First-principles data

| compound | symmetry | case | functional | remark | result |
|---|---|---|---|---|---|
| tetragonal MnPtNi2N | P4/mmm, No. 123 | - | PBEsol+DMFT | - | largest lasting magnetic moment of any d shell in the paramagnetic regime 3.511 μB; maximum short-time (τ = 0) d-shell moment 3.690 μB |
| PdNiSb | F-43m | - | PBEsol+DMFT | - | largest lasting magnetic moment of any d shell in the paramagnetic regime 0.082 μB; maximum short-time (τ = 0) d-shell moment 0.967 μB |
| monoclinic Mo6MnTe6 | C2/m, No. 12 | neutral Te_Mo defect (site 2 of 3), calculated in a cell of 26 atoms | PBEsol+DMFT | not the ground state | largest lasting magnetic moment of any d shell in the paramagnetic regime 4.094 μB; maximum short-time (τ = 0) d-shell moment 4.157 μB |
| tetragonal Fe3CoAl4 | P4/mmm, No. 123 | - | PBEsol+DMFT | - | largest lasting magnetic moment of any d shell in the paramagnetic regime 0.605 μB; maximum short-time (τ = 0) d-shell moment 1.727 μB |
| triclinic copper(II) tantalate | P-1, No. 2 | (100) face, 3.6 Å thin film | PBEsol+DMFT | not the ground state | largest lasting magnetic moment of any d shell in the paramagnetic regime 0.852 μB; maximum short-time (τ = 0) d-shell moment 0.941 μB |
| monoclinic Ti4Ta4W3 | C2/m, No. 12 | - | PBEsol+DMFT | - | largest lasting magnetic moment of any d shell in the paramagnetic regime 0.187 μB; maximum short-time (τ = 0) d-shell moment 1.641 μB; m*/m_band 1.096 |
| triclinic CaGe2O5 | P-1, No. 2 | Nb_Ca defect, x_Nb = 25% | PBEsol+DMFT | - | largest lasting magnetic moment of any d shell in the paramagnetic regime 1.882 μB; maximum short-time (τ = 0) d-shell moment 2.090 μB |
| orthorhombic CaRhIn4 | Pmma, No. 51 | - | PBEsol+DMFT | - | largest lasting magnetic moment of any d shell in the paramagnetic regime 0.000 μB; maximum short-time (τ = 0) d-shell moment 1.118 μB |
| Cu3VSe2Te2 | Cmm2 | neutral Cu vacancy (site 1 of 2), 32-atom cell | PBEsol+DMFT | - | largest lasting magnetic moment of any d shell in the paramagnetic regime 0.035 μB; maximum short-time (τ = 0) d-shell moment 1.827 μB |
| body-centered cubic vanadium | - | - | PBEsol+DMFT | - | largest lasting magnetic moment of any d shell in the paramagnetic regime 0.348 μB; maximum short-time (τ = 0) d-shell moment 1.930 μB |
| cubic CrIr3 | Pm-3m, No. 221 | - | PBEsol+DMFT | - | largest lasting magnetic moment of any d shell in the paramagnetic regime 0.994 μB; maximum short-time (τ = 0) d-shell moment 2.252 μB; m*/m_band 1.688 |
| cubic Co7Cu | Fm-3m, No. 225 | Ag_Cu defect, site fraction 1/4 | PBEsol+DMFT | - | largest lasting magnetic moment of any d shell in the paramagnetic regime 0.863 μB; maximum short-time (τ = 0) d-shell moment 1.628 μB |
| cubic MnFe2Si | Fm-3m, No. 225 | Sn_Mn defect, site fraction 1/8 | PBEsol+DMFT | - | largest lasting magnetic moment of any d shell in the paramagnetic regime 2.821 μB; maximum short-time (τ = 0) d-shell moment 3.128 μB |
| rhombohedral BaVS2O8 | R-3, No. 148 | - | PBEsol+DMFT | - | largest lasting magnetic moment of any d shell in the paramagnetic regime 2.960 μB; maximum short-time (τ = 0) d-shell moment 3.012 μB |
| trigonal La3FeAl3Si2 | P31m, No. 157 | neutral V_Al defect, calculated in a cell of 27 atoms | PBEsol+DMFT | doubtful: the cells may differ in a second way, such as a distortion that only some of them made, so their differences needn't come from the stated change | largest lasting magnetic moment of any d shell in the paramagnetic regime 1.365 μB; maximum short-time (τ = 0) d-shell moment 2.133 μB |
| trigonal V6Ge2P | P31m, No. 157 | neutral antisite vanadium on the Ge sublattice, calculated in a cell of 27 atoms | PBEsol+DMFT | - | largest lasting magnetic moment of any d shell in the paramagnetic regime 0.239 μB; maximum short-time (τ = 0) d-shell moment 1.895 μB |